First-principles data

Q: What does r2SCAN give for the (110) surface of Y2RuRh in Fm-3m?
A: The electron work function is 3.66 eV.

Q: What does r2SCAN give for Ru3Ta in Pm-3m?
A: The mean energy for a set of vacant lattice sites is 2.86 eV.

Q: What does r2SCAN give for the (110) face of TaHfAlN4 in P4122?
A: The surface energy γ is 1.66 J/m².

Q: What does HSE06 give for AuTlS2 in C2/m?
A: The theoretical E_g is 0.31 eV.

Q: What does r2SCAN give for TiCaLi2O4 in P3121?
A: The bulk modulus K is 67 GPa.

Q: What does r²SCAN+rVV10 give for Hf4CsON5 in R-3m?
A: The bulk modulus K is 98 GPa.

Task: estimate the r²SCAN+rVV10 result for NiPd2Te3Se3 in P31m.
Answer: E_exf 39.4 meV Å⁻² and exfoliation energy per unit area without the van der Waals term 18.4 meV Å⁻²

Q: What does r²SCAN+rVV10 give for Ba20CsO20 in P1?
A: The flatness of the equilibrium crystal shape is 1 and the fraction of the Wulff shape covered by the predominant {hkl} family is 34 %.

Q: What does PBEsol give for Mn2WSc in Fm-3m?
A: The shear modulus G is 81 GPa and the tensile modulus is 216 GPa.

Q: What does r2SCAN give for the (21-31) face of Nb3TaCd4O14 in R-3m?
A: The surface energy γ is 1.21 J/m².

Q: What does r2SCAN give for CeTh7O16 in C2/m?
A: The theoretical density is 9.64 g cm⁻³, the signed distance to the hull of all other phases (positive above) is 3 meV/atom and the cohesive energy E_c is 7.92 eV per atom.

Task: estimate the r2SCAN result for Hf15Y12N28 in R-3m.
Answer: theoretical density 9.77 g cm⁻³, signed distance to the hull of all other phases (positive above) 27 meV/atom, cohesive energy E_c 7.02 eV per atom and DOS at the Fermi level 0.19 per eV per atom

Q: What does r²SCAN+U give for NiSrSi4O10 in P4/ncc (without spin polarization)?
A: The atomic volume is 13.1 A^3/atom.

Q: What does r²SCAN+U+rVV10 give for V2CuF12 in P-1?
A: The shear modulus G is 16 GPa and the tensile modulus is 39 GPa.

Task: estimate the r2SCAN result for Hf2N2Po in P21/c (remark: with spin-orbit coupling).
Answer: signed distance to the hull of all other phases (positive above) 84 meV/atom

Task: estimate the r2SCAN result for HfSb in Cmcm.
Answer: E_f -0.41 eV per atom